Computed values

## ordered LiGaSe$_{1.5}$Te$_{0.5}$ (C2)
r2SCAN meta-GGA results
shortest distance from Li to its first shell of neighbours: 2.543 Å
longest distance from Li to its first shell of neighbours: 2.745 Å